Simulation summary

Zn3Ni2Nb (P4/mmm), Mn_Ni center, 1/8 substitution / MACE-MPA-0 (machine-learned potential) / substitution energy 0.70 eV
ZrBi2SrO6 (R3), Sb_Bi center (site 2 of 2), 1/8 substitution / N12 / substitution energy -0.15 eV
As3Se2 (R-3m), P_As center (3-fold site), 1/21 substitution / r2SCAN+D3(BJ) / substitution energy 0.18 eV
tin diselenide, Cl_Se center in a sheet, 1/24 substitution / PET-MAD-S 1.6 (machine-learned potential) / substitution energy -1.19 eV
MgMo2Si2 (P4/mbm), Ta substituting for Mo, 1 in 12 / r2SCAN+SOC / substitution energy 0.06 eV
Y2Pd4GaGe3 (C222), Bi substituting for Ge (4-fold site), 1 in 9 / SevenNet-0 (machine-learned potential) / substitution energy 0.68 eV
Zr4SnSe5Te5 (P3m1), Sb substituting for Te (site 5 of 5), 1 in 15 / HSE06+D3(BJ) / substitution energy 1.75 eV
ZnCoY2 (Fm-3m), Cu_Co center, 1/8 substitution / r2SCAN+rVV10 / substitution energy -0.72 eV
Zr2Hf5C3N4 (Cm), Se_N center (site 3 of 4), 1/12 substitution / MACE-MPA-0 (machine-learned potential) / substitution energy 3.33 eV
Bi4MgO8 (P-1), F_O center (next to 3 Bi), 1/16 substitution / r²SCAN / substitution energy -1.70 eV
Al2PtHf6 (P-62m), Zn_Al center, 1/6 substitution / PET-OMat-S (machine-learned potential) / substitution energy 0.61 eV
Hf3TiO8 (P-43m), P substituting for O (3-fold site), 1 in 16 / GGA-PBEsol / substitution energy 8.48 eV
BiInNi2 (P-6m2), Sb_Bi center (site 1 of 2), 1/9 substitution / LDA (remark: doubtful: it includes the strain energy of another functional's geometry) / substitution energy -0.70 eV
palladium silicide (P31m), Li_Si center (site 2 of 2), 1/9 substitution / AM05 (remark: doubtful: it includes the strain energy of another functional's geometry) / substitution energy 1.32 eV
PtZrGe (P63mc), Al_Ge center, 1/12 substitution / PET-OMat-S (machine-learned potential) / substitution energy -0.18 eV
Cd2BaLi2Ge2 (R-3m), In_Ge center, 1/8 substitution / MS-B86bl (remark: doubtful: it includes the strain energy of another functional's geometry) / substitution energy 0.50 eV